Relaxed structures from a DFT study of these cases:
- an O vacancy with 2 N in place of 2 O beside it near the interface of amorphous Al2O3 on ZnO(11-20)
- an O vacancy near the interface of amorphous Al2O3 on ZnO(11-20)

They can include metastable forms and reference structures, such as a clean host or a free molecule. Learned potentials proposed many of the starting structures, and made any amorphous part.

A periodic cell (Al50N2O136Zn64, charge -2), relaxed in r2SCAN:
252
Lattice="11.2082 0 0 0 10.4233 0 0 0 24.4161" pbc="T T T"
Zn 7.545 2.705 0.269
O 3.945 7.166 0.512
O 9.666 1.73 0.597
O 7.542 4.651 0.634
Zn 3.832 5.168 0.633
O 7.563 10.071 0.574
Zn 9.556 10.199 0.601
O 3.792 2.083 0.839
Zn 1.874 2.631 0.804
O 1.871 4.635 0.763
Zn 2.004 7.932 0.793
Zn 7.641 7.968 0.844
O 1.987 9.837 0.757
Zn 3.735 0.078 0.95
O 9.478 7.299 0.851
Zn 9.294 5.273 0.969
O 6.741 2.113 2.145
Zn 6.647 5.219 2.228
Zn 6.735 0.157 2.297
Zn 10.352 2.533 2.26
O 4.74 4.66 2.282
O 6.687 7.216 2.35
Zn 4.832 7.82 2.275
O 4.888 9.81 2.324
O 10.392 9.778 2.331
Zn 1.041 10.411 2.34
O 1.04 1.974 2.384
Zn 4.893 2.697 2.4
O 10.408 4.532 2.367
O 1.134 7.194 2.425
Zn 1.033 5.242 2.49
Zn 10.487 7.827 2.461
Zn 7.612 2.64 3.846
O 3.916 1.977 3.933
O 9.468 1.974 3.912
O 7.583 4.613 3.887
O 3.916 7.219 3.907
O 7.614 9.807 3.876
Zn 2.038 2.581 3.976
O 2.033 4.56 4
Zn 3.881 5.243 3.96
Zn 9.458 5.181 4.009
O 9.488 7.161 4.008
Zn 2.052 7.848 4.036
Zn 7.623 7.822 3.974
O 2.041 9.816 3.951
Zn 3.917 10.417 3.963
Zn 9.482 10.421 3.955
O 6.71 1.976 5.487
Zn 10.425 2.58 5.527
Zn 6.693 5.207 5.533
O 10.435 9.764 5.548
Zn 6.715 10.42 5.529
O 1.085 1.955 5.571
Zn 4.845 2.605 5.562
O 4.821 4.584 5.556
O 10.43 4.558 5.595
Zn 1.087 5.19 5.618
O 1.101 7.168 5.619
O 6.706 7.185 5.592
Zn 4.839 7.806 5.565
Zn 10.434 7.786 5.626
O 4.851 9.782 5.559
Zn 1.091 10.403 5.572
Zn 7.644 2.573 7.12
O 7.641 4.552 7.131
O 7.649 9.774 7.144
O 9.511 1.938 7.154
O 3.91 1.96 7.171
Zn 2.04 2.58 7.168
O 2.033 4.555 7.221
Zn 3.896 5.197 7.187
Zn 9.508 5.169 7.234
O 3.916 7.176 7.198
Zn 2.04 7.79 7.233
Zn 7.654 7.798 7.202
O 2.044 9.765 7.175
Zn 3.908 10.404 7.168
Zn 9.52 10.383 7.178
O 9.516 7.148 7.255
Zn 10.452 2.581 8.743
Zn 6.702 5.21 8.72
O 1.11 1.944 8.801
O 6.736 1.941 8.769
Zn 4.881 2.596 8.756
O 4.84 4.573 8.807
Zn 1.106 5.168 8.84
Zn 4.869 7.81 8.796
O 10.45 9.718 8.798
O 4.853 9.784 8.787
Zn 1.096 10.384 8.774
Zn 6.725 10.387 8.762
O 10.443 4.551 8.871
O 1.131 7.147 8.883
O 6.74 7.186 8.86
Zn 10.457 7.736 8.871
Zn 2.132 2.606 10.317
Zn 7.65 2.65 10.347
O 7.612 4.609 10.325
Zn 3.9 0.005 10.371
O 9.491 1.911 10.351
O 3.994 1.991 10.413
Zn 3.969 5.199 10.443
Zn 2.136 7.772 10.428
O 2.052 9.738 10.365
O 7.657 9.701 10.381
Zn 9.504 10.359 10.377
O 2.088 4.581 10.453
Zn 9.505 5.07 10.542
O 4.012 7.182 10.472
Zn 7.705 7.724 10.461
O 9.578 7.083 10.563
Zn 10.533 2.345 11.901
Zn 6.731 10.397 11.941
O 1.232 1.842 11.963
O 6.785 1.956 12.044
O 4.878 9.798 11.984
O 10.435 9.807 12.047
Zn 1.161 10.272 12.035
Zn 4.891 2.614 12.072
O 10.6 4.335 12.076
O 4.884 4.629 12.14
Zn 6.841 5.137 12.128
Zn 1.183 5.156 12.119
Zn 4.932 7.794 12.105
Zn 10.504 7.781 12.111
O 1.232 7.186 12.218
O 6.863 7.226 12.327
N 8.081 4.312 13.248
O 2.557 9.492 13.221
O 3.664 1.664 13.332
O 9.339 1.499 13.449
Al 2.103 2.455 13.41
Al 7.805 2.538 13.44
O 2.436 4.212 13.378
O 3.757 6.858 13.436
O 7.71 9.677 13.496
Al 4.062 10.374 13.546
Al 2.272 7.812 13.559
Al 9.802 4.541 13.727
Al 3.972 5.084 13.678
Al 7.808 7.862 13.695
Al 9.587 9.949 13.732
N 9.668 7.922 13.95
O 0.11 5.436 14.334
O 0.684 2.755 14.404
O 11.081 0.118 14.597
O 5.274 9.969 14.662
O 6.909 1.857 14.821
O 4.899 4.122 14.842
Al 10.476 1.835 14.877
Al 10.985 7.041 14.925
O 1.232 8.074 15.017
O 9.605 3.485 15.149
Al 6.843 0.055 15.203
Al 1.307 4.281 15.356
O 7.463 7.451 15.405
O 2.799 5.521 15.624
Al 1.001 9.786 15.728
O 8.735 9.941 15.662
O 2.405 0.309 15.846
Al 6.2 3.124 15.899
O 2.427 3.048 16.15
Al 8.933 8.086 16.227
Al 3.823 4.088 16.293
O 6.838 4.816 16.254
O 4.969 7.624 16.317
Al 6.338 6.501 16.44
O 10.262 6.901 16.51
O 10.186 1.685 16.65
O 0.246 4.447 16.825
Al 3.157 1.495 16.922
O 4.718 2.591 16.888
Al 9.965 3.451 16.863
Al 3.45 6.698 16.957
O 6.449 10.391 16.983
Al 9.5 0.113 17.208
O 11.113 9.645 17.229
O 7.322 2.706 17.333
O 4.495 5.306 17.512
Al 5.053 9.115 17.557
O 1.733 6.766 17.704
O 4.014 0.075 17.905
Al 7.398 4.528 17.915
Al 0.14 5.93 17.931
O 8.76 8.733 17.858
O 7.139 6.512 18.056
Al 7.014 1.201 18.173
O 9.17 4.407 18.159
O 3.864 7.892 18.368
O 2.172 1.553 18.544
O 8.666 0.731 18.659
Al 7.56 8.01 18.914
Al 11.101 8.967 18.884
O 2.78 4.116 18.979
Al 4.498 4.471 19.09
O 10.689 7.245 19.131
Al 2.365 7.603 19.128
O 6.135 9.062 19.127
Al 2.862 0.073 19.219
Al 1.332 3.021 19.163
O 6.246 4.107 19.238
O 10.854 2.369 19.343
O 1.637 9.19 19.32
O 0.368 4.729 19.356
Al 9.97 3.945 19.753
O 6.292 1.435 19.889
Al 9.684 1.249 20.109
O 10.399 9.928 20.197
O 8.653 2.764 20.332
Al 5.734 10.22 20.426
Al 6.973 3.088 20.526
O 2.192 6.617 20.494
O 8.146 7.677 20.53
Al 2.344 4.787 20.725
Al 9.802 6.927 20.664
O 3.937 10.257 20.678
O 4.209 4.726 20.835
O 1.702 3.052 20.943
O 9.494 5.205 20.941
O 6.891 4.356 21.807
O 11.044 7.633 21.762
O 6.657 9.633 21.824
O 1.395 0.134 22.034
O 10.157 1.159 21.974
Al 10.89 9.905 21.96
Al 5.315 5.066 22.142
Al 1.616 7.098 22.148
Al 7.117 7.768 22.138
Al 1.646 1.936 22.242
O 5.478 6.826 22.159
O 1.839 5.283 22.401
Al 3.155 10.096 22.353
Al 8.657 4.923 22.546
O 2.952 8.258 22.531
O 3.315 1.565 22.71
O 8.497 6.777 22.802
O 8.8 3.274 23.112
Al 10.131 2.243 23.389
Al 4.594 7.915 23.417
O 10.154 9.216 23.435
O 0.682 2.707 23.537
O 4.636 4.161 23.522
O 6.135 1.571 23.588
O 10.31 5.316 23.619
Al 10.222 7.363 23.572
O 4.529 9.8 23.576
Al 6.369 10.163 23.593
Al 4.565 2.384 23.671
Al 0.85 5.13 23.812
O 6.406 8.245 23.809
O 0.875 7.015 23.919

A periodic cell (Al50N2O136Zn64), relaxed in r2SCAN:
252
Lattice="11.2082 0 0 0 10.4233 0 0 0 24.4161" pbc="T T T"
Zn 7.498 2.713 0.248
O 3.922 7.172 0.531
O 9.726 1.728 0.589
Zn 3.821 5.17 0.612
O 7.561 10.064 0.578
Zn 9.558 10.206 0.595
O 7.541 4.633 0.685
O 3.776 2.082 0.836
Zn 1.863 2.627 0.788
O 1.864 4.627 0.751
Zn 1.97 7.92 0.768
Zn 7.638 7.944 0.822
O 1.98 9.82 0.819
Zn 3.727 0.075 0.926
O 9.478 7.297 0.866
Zn 9.298 5.265 0.966
O 6.727 2.108 2.171
Zn 10.353 2.544 2.25
Zn 6.632 5.237 2.242
Zn 6.73 0.15 2.289
O 4.728 4.67 2.282
Zn 4.823 7.833 2.257
O 4.875 9.824 2.333
Zn 1.028 0.002 2.363
O 1.047 1.99 2.396
Zn 4.879 2.702 2.379
O 10.41 4.541 2.385
O 1.127 7.202 2.447
O 6.681 7.232 2.368
O 10.379 9.792 2.354
Zn 1.038 5.251 2.46
Zn 10.484 7.84 2.454
Zn 7.612 2.659 3.839
O 3.917 2.002 3.943
O 9.47 1.997 3.916
O 7.583 4.633 3.906
Zn 3.879 5.267 3.949
O 3.923 7.245 3.923
O 7.605 9.83 3.9
Zn 3.912 0.016 3.959
Zn 9.473 0.02 3.961
Zn 2.04 2.607 3.977
O 2.032 4.587 3.998
Zn 9.457 5.207 4
O 9.486 7.186 4.022
Zn 7.621 7.845 3.978
Zn 2.056 7.873 4.03
O 2.036 9.841 3.988
Zn 6.711 0.025 5.546
O 6.716 2.005 5.497
Zn 10.438 2.612 5.513
Zn 6.697 5.242 5.536
Zn 1.089 0.016 5.596
O 1.1 1.994 5.595
Zn 4.851 2.636 5.559
O 4.827 4.617 5.551
O 10.441 4.589 5.586
Zn 1.095 5.225 5.609
O 1.114 7.204 5.634
O 6.714 7.22 5.618
Zn 4.847 7.842 5.57
Zn 10.447 7.823 5.616
O 4.844 9.817 5.572
O 10.432 9.802 5.568
O 9.521 1.97 7.139
Zn 7.656 2.606 7.121
O 7.652 4.586 7.13
Zn 3.908 0.018 7.185
O 3.927 1.999 7.174
Zn 2.057 2.615 7.199
O 2.054 4.592 7.204
Zn 3.914 5.231 7.183
Zn 9.52 5.205 7.217
O 3.936 7.211 7.213
O 9.527 7.183 7.24
Zn 2.059 7.829 7.246
Zn 7.663 7.829 7.235
O 2.042 9.805 7.198
O 7.646 9.803 7.163
Zn 9.516 10.416 7.203
Zn 10.489 2.596 8.719
Zn 6.734 5.25 8.729
O 1.148 1.979 8.837
O 6.744 1.958 8.755
Zn 4.89 2.625 8.775
O 4.873 4.609 8.792
O 10.477 4.569 8.818
Zn 1.133 5.195 8.835
Zn 4.89 7.837 8.829
O 4.846 9.808 8.792
O 10.451 9.756 8.81
Zn 1.101 10.419 8.815
Zn 6.72 10.4 8.795
O 1.155 7.178 8.885
O 6.767 7.221 8.902
Zn 10.48 7.778 8.852
O 9.548 1.891 10.301
Zn 7.713 2.597 10.325
O 7.702 4.565 10.273
O 4.006 1.983 10.397
Zn 2.143 2.591 10.434
O 2.107 4.579 10.416
Zn 3.953 5.253 10.406
O 2.034 9.775 10.401
O 7.643 9.767 10.42
Zn 3.901 10.416 10.413
Zn 9.571 5.119 10.498
O 9.56 7.11 10.477
O 4.04 7.23 10.5
Zn 2.153 7.813 10.457
Zn 9.527 10.334 10.456
Zn 7.69 7.787 10.571
Zn 10.648 2.393 11.805
Zn 6.818 5.079 11.937
Zn 6.797 0.11 12.022
O 10.613 4.404 12.024
O 4.952 9.838 11.989
O 1.288 1.845 12.089
O 6.797 2.225 12.067
Zn 4.84 2.613 12.082
O 4.902 4.636 12.053
Zn 1.223 5.133 12.126
Zn 10.5 7.675 12.075
O 10.394 9.708 12.102
Zn 1.101 10.289 12.114
O 1.243 7.162 12.175
Zn 5.005 7.821 12.188
O 6.887 7.145 12.337
O 2.579 9.468 13.172
O 3.686 1.666 13.347
O 9.396 2.243 13.315
O 2.48 4.203 13.316
N 8.096 4.772 13.405
O 3.736 6.858 13.427
Al 7.729 2.868 13.502
Al 2.242 7.807 13.541
Al 4.061 10.377 13.528
Al 3.998 5.092 13.576
O 7.829 10.198 13.562
Al 2.138 2.465 13.677
Al 9.933 4.34 13.76
Al 7.968 6.642 13.771
N 9.595 7.63 13.844
Al 9.473 9.571 13.842
O 0.545 2.839 14.411
O 0.16 5.378 14.384
O 10.889 0.136 14.518
O 5.249 10.029 14.684
Al 10.33 1.879 14.842
O 6.921 2.003 14.835
O 4.928 4.268 14.81
Al 10.949 6.97 14.934
O 1.127 8.107 14.947
Al 6.85 0.125 15.094
O 9.532 3.602 15.345
Al 1.253 4.29 15.429
O 7.456 7.11 15.431
O 2.282 0.353 15.705
O 2.698 5.511 15.722
O 8.803 9.576 15.67
Al 0.866 9.82 15.672
O 2.524 2.974 15.771
Al 6.229 3.083 16.055
Al 3.824 4.127 16.205
O 4.945 7.637 16.291
Al 8.801 7.857 16.339
O 6.823 4.731 16.355
Al 6.19 6.371 16.52
O 10.258 6.802 16.537
O 10.009 1.562 16.58
Al 3.15 1.466 16.788
O 4.67 2.638 16.88
O 6.532 10.421 16.916
Al 9.96 3.323 17.015
O 0.336 4.274 16.999
Al 3.404 6.721 16.968
O 11.107 9.621 17.235
Al 9.427 10.363 17.186
O 7.351 2.669 17.456
O 4.542 5.356 17.461
Al 5.064 9.118 17.479
O 1.703 6.798 17.738
O 3.991 0.07 17.766
O 8.721 8.638 17.919
Al 7.429 4.526 17.992
Al 0.132 5.914 17.98
O 7.086 6.486 18.105
Al 7.056 1.133 18.216
O 9.201 4.451 18.224
O 2.16 1.571 18.388
O 3.867 7.913 18.357
O 8.689 0.638 18.678
O 2.761 4.135 18.841
Al 11.124 8.967 18.893
Al 1.317 3.033 19.032
Al 4.479 4.473 19.048
Al 7.494 7.981 18.966
Al 2.87 0.109 19.124
Al 2.379 7.647 19.141
O 6.119 9.111 19.088
O 10.804 2.413 19.178
O 10.682 7.25 19.154
O 6.22 4.101 19.263
O 1.653 9.236 19.307
O 0.407 4.765 19.482
Al 9.973 3.969 19.804
O 6.306 1.415 19.909
Al 9.706 1.247 20.064
O 10.432 9.937 20.209
O 8.666 2.755 20.338
Al 5.716 10.218 20.431
Al 6.969 3.07 20.528
O 2.184 6.654 20.491
Al 2.22 4.801 20.62
O 8.103 7.662 20.574
O 3.913 10.286 20.623
Al 9.778 6.934 20.668
O 1.694 2.989 20.824
O 4.127 4.726 20.781
O 9.454 5.216 20.973
O 6.845 4.337 21.813
O 11.009 7.607 21.786
O 6.613 9.613 21.837
O 10.195 1.203 21.95
Al 10.89 9.93 21.972
O 1.386 0.146 22.061
Al 5.246 5.055 22.087
Al 1.59 7.077 22.144
Al 1.637 1.959 22.192
O 5.438 6.815 22.17
Al 7.078 7.748 22.167
O 1.767 5.248 22.335
Al 3.138 10.103 22.313
O 2.921 8.26 22.538
Al 8.604 4.922 22.561
O 3.301 1.582 22.688
O 8.444 6.765 22.865
O 8.758 3.265 23.13
Al 10.129 2.271 23.374
Al 4.554 7.914 23.416
O 10.157 9.22 23.443
O 0.685 2.79 23.493
O 4.601 4.166 23.504
O 6.112 1.567 23.618
O 10.281 5.295 23.632
Al 10.218 7.349 23.572
O 4.497 9.809 23.567
Al 6.343 10.156 23.6
Al 4.541 2.39 23.657
Al 0.825 5.048 23.769
O 6.359 8.245 23.837
O 0.868 6.969 23.921

A periodic cell (Al50N2O136Zn64), relaxed in r2SCAN:
252
Lattice="11.2082 0 0 0 10.4233 0 0 0 24.4161" pbc="T T T"
Zn 7.517 2.721 0.239
O 3.95 7.183 0.524
O 9.697 1.753 0.594
Zn 3.822 5.18 0.615
O 7.551 10.085 0.568
Zn 9.55 10.224 0.6
O 7.537 4.639 0.68
O 3.788 2.088 0.834
Zn 1.874 2.63 0.799
O 1.868 4.633 0.779
Zn 1.986 7.929 0.779
Zn 7.629 7.969 0.806
O 1.993 9.826 0.837
Zn 3.741 0.081 0.929
O 9.463 7.303 0.854
Zn 9.291 5.274 0.958
O 6.716 2.117 2.164
Zn 6.623 5.246 2.23
Zn 6.719 0.159 2.284
Zn 10.343 2.554 2.258
O 4.718 4.68 2.294
O 6.676 7.245 2.349
Zn 4.814 7.842 2.269
Zn 1.021 0.004 2.371
O 1.034 1.993 2.394
Zn 4.872 2.712 2.39
O 10.396 4.552 2.388
O 1.115 7.214 2.45
Zn 10.468 7.846 2.446
O 4.866 9.831 2.357
O 10.367 9.801 2.36
Zn 1.025 5.262 2.473
Zn 7.593 2.665 3.835
O 3.896 2.008 3.946
O 9.451 2.003 3.919
O 7.563 4.64 3.901
O 3.903 7.252 3.928
O 7.585 9.838 3.905
Zn 3.893 0.022 3.979
Zn 9.456 0.025 3.967
Zn 2.019 2.612 3.977
O 2.011 4.592 4.012
Zn 9.436 5.214 4
Zn 3.858 5.273 3.957
O 9.468 7.195 4.017
Zn 2.034 7.88 4.04
Zn 7.601 7.852 3.971
O 2.016 9.848 4.008
O 6.686 2.005 5.485
Zn 10.405 2.616 5.525
Zn 6.664 5.25 5.522
Zn 1.06 0.017 5.615
Zn 6.682 0.025 5.55
O 1.065 1.995 5.583
Zn 4.823 2.637 5.568
O 4.796 4.62 5.566
O 10.407 4.594 5.594
Zn 1.061 5.232 5.614
O 1.082 7.211 5.638
O 6.684 7.227 5.607
Zn 4.816 7.849 5.584
Zn 10.412 7.826 5.624
O 4.811 9.825 5.607
O 10.399 9.807 5.585
O 9.48 1.972 7.149
Zn 7.614 2.608 7.11
O 7.61 4.588 7.117
Zn 3.872 0.017 7.23
O 3.89 1.998 7.18
Zn 2.022 2.621 7.177
O 2.015 4.598 7.212
Zn 3.876 5.232 7.197
Zn 9.477 5.205 7.224
O 3.898 7.214 7.221
O 9.486 7.185 7.246
Zn 7.62 7.826 7.236
O 2.004 9.808 7.226
O 7.601 9.803 7.182
Zn 9.474 10.417 7.216
Zn 2.021 7.833 7.254
O 6.687 1.941 8.726
Zn 10.446 2.592 8.734
Zn 6.669 5.251 8.702
O 1.101 1.971 8.794
Zn 4.838 2.616 8.793
O 4.812 4.603 8.82
O 10.433 4.566 8.828
Zn 1.084 5.212 8.835
O 10.405 9.762 8.835
Zn 6.654 10.384 8.808
O 1.105 7.192 8.886
O 6.704 7.22 8.894
Zn 4.823 7.836 8.855
Zn 10.429 7.782 8.868
O 4.773 9.811 8.87
Zn 1.068 10.412 8.852
O 7.677 4.542 10.209
O 9.512 1.884 10.329
Zn 7.668 2.576 10.277
O 3.955 1.974 10.418
Zn 2.099 2.615 10.35
O 2.018 4.592 10.43
Zn 3.873 5.241 10.441
O 7.582 9.754 10.443
Zn 9.526 5.14 10.493
O 9.505 7.125 10.488
O 3.959 7.225 10.515
Zn 2.066 7.817 10.486
O 1.952 9.783 10.472
Zn 9.466 10.325 10.459
Zn 3.836 10.401 10.527
Zn 7.63 7.768 10.566
Zn 6.742 5.019 11.844
Zn 10.522 2.476 11.868
Zn 6.726 0.068 12.042
O 1.167 1.846 11.959
O 6.803 2.147 12.018
Zn 4.846 2.595 12.091
O 10.525 4.436 12.089
O 4.862 4.62 12.06
O 4.884 9.818 12.138
Zn 1.176 5.161 12.201
O 1.171 7.183 12.193
Zn 10.353 7.623 12.188
Zn 4.92 7.803 12.196
O 10.251 9.638 12.167
Zn 1.008 10.274 12.213
O 6.795 7.117 12.304
O 2.541 4.16 13.191
O 2.521 9.454 13.212
O 3.619 1.65 13.315
N 7.935 4.659 13.326
O 9.336 1.755 13.351
Al 2.082 2.475 13.385
Al 7.808 2.808 13.429
O 3.686 6.838 13.462
Al 3.981 5.072 13.621
Al 2.184 7.789 13.563
Al 7.784 6.526 13.733
O 7.677 10.139 13.66
Al 3.949 10.383 13.689
Al 9.828 4.886 13.756
N 9.598 6.851 13.808
Al 9.472 10.149 13.757
O 11.122 0.293 14.393
O 0.398 5.335 14.428
O 0.749 2.789 14.451
O 6.865 2.115 14.737
Al 10.459 1.993 14.791
O 4.942 4.242 14.848
O 5.104 10.208 14.934
Al 6.716 0.33 15.046
Al 11.029 6.873 14.993
O 1.074 8.118 14.96
O 9.579 3.661 15.093
O 7.341 7.18 15.358
O 9.306 9.333 15.386
Al 1.285 4.174 15.547
O 2.747 5.403 15.715
Al 0.838 9.852 15.687
O 2.355 0.237 15.794
Al 6.28 3.231 15.944
O 2.526 2.947 16.146
Al 8.837 7.803 16.143
Al 3.873 4.036 16.28
O 6.881 4.84 16.333
O 4.806 7.601 16.349
O 9.906 1.595 16.43
Al 6.142 6.424 16.503
O 10.217 6.71 16.532
O 7.306 0.285 16.706
Al 3.197 1.393 16.846
O 4.862 2.571 16.873
Al 9.675 3.351 16.874
O 0.186 4.191 16.974
Al 3.306 6.562 17.005
Al 9.251 10.349 17.008
O 11.065 9.735 17.237
O 7.671 2.879 17.361
O 4.568 5.299 17.472
O 1.598 6.694 17.682
O 8.648 8.635 17.699
Al 4.794 8.838 17.681
O 4.038 10.396 17.844
Al 7.46 4.69 18.008
Al 11.184 5.827 17.95
Al 7.3 1.336 18.148
O 7.016 6.531 18.104
O 9.254 4.615 18.227
O 2.235 1.542 18.475
O 3.749 7.679 18.491
O 8.804 0.628 18.694
O 2.786 4.147 18.879
Al 7.529 8.031 18.874
Al 11.071 9.051 18.852
Al 1.343 3.021 19.04
O 6.101 9.109 18.961
Al 4.504 4.481 19.084
O 10.671 7.303 19.13
Al 2.162 7.546 19.124
Al 2.86 0.069 19.183
O 6.26 4.105 19.225
O 10.861 2.394 19.264
O 1.627 9.205 19.27
O 0.422 4.761 19.466
O 6.373 1.455 19.786
Al 10.013 3.964 19.784
Al 9.762 1.24 20.084
O 8.687 2.768 20.301
O 10.444 9.922 20.257
Al 5.753 10.266 20.323
Al 7.004 3.1 20.51
O 2.127 6.62 20.523
O 8.116 7.708 20.498
O 3.956 10.281 20.627
Al 2.238 4.787 20.657
Al 9.792 6.964 20.659
O 4.161 4.726 20.808
O 1.721 3.007 20.852
O 9.481 5.233 20.948
O 6.872 4.357 21.794
O 11.023 7.612 21.802
O 6.612 9.647 21.76
O 10.215 1.204 21.978
Al 10.916 9.929 21.995
O 1.417 0.147 22.054
Al 5.278 5.066 22.107
Al 7.094 7.775 22.105
Al 1.653 1.962 22.204
O 5.461 6.826 22.154
Al 1.603 7.074 22.174
Al 3.172 10.107 22.314
O 1.819 5.244 22.389
Al 8.641 4.941 22.531
O 2.941 8.262 22.54
O 3.323 1.585 22.691
O 8.473 6.794 22.798
O 8.78 3.287 23.111
Al 10.14 2.284 23.383
Al 4.58 7.922 23.403
O 0.698 2.785 23.514
O 4.634 4.177 23.522
O 10.179 9.231 23.467
O 6.132 1.585 23.587
O 10.292 5.311 23.63
Al 10.226 7.362 23.568
O 4.519 9.817 23.572
Al 6.36 10.178 23.554
Al 4.558 2.4 23.657
Al 0.836 5.059 23.794
O 6.401 8.275 23.777
O 0.877 6.978 23.94
